Simulation summary

DFT-r2SCAN run on SrGe(BO3)2 (#148) finished: magnetic moment = 0.00 μB/atom